Calculated properties

Compound; Space group; System; Theory; Remark; Result
tetragonal CaAl4; I4/mmm; -; DFT-HSE06; -; density of states within about 0.2 eV of the Fermi level 0.245 states/eV per atom
Ti2VSn; -; (110) slab, about 12 Å thick (on the ordered crystal's own axes); DFT-r2SCAN; doubtful: the cells may be in different spin or electronic states, so their differences needn't come from the stated change; density of states within about 0.2 eV of the Fermi level 1.041 states/eV per atom
Ti2Ga3; P4/m; (100) surface, 9.3 Å film; DFT-HSE06; -; theoretical band gap 0.00 eV
CaCuBi; P4/nmm; -; r2SCAN+SOC; -; density of states within about 0.4 eV of the Fermi level 0.135 states/eV per atom
monoclinic La2NiAg; P21/m; Vac_Ag⁰ center, 32-atom cell, from the pure elements; vdW-DF2; doubtful: it includes the strain energy of another functional's geometry; formation energy 0.83 eV
cubic PtIn; Pm-3m; -; DFT-PBEsol; -; density of states within about 0.4 eV of the Fermi level 0.368 states/eV per atom
rhombohedral SrPt3; R-3m; Vac_Sr⁰ center (16-fold site), 36-atom cell; r2SCAN+D3(BJ)-ATM; -; density of states within about 0.4 eV of the Fermi level 0.539 states/eV per atom
Cs3TaO4; I-42m; (100) surface, 6.1 Å film; DFT-HSE06; -; ionization potential 4.72 eV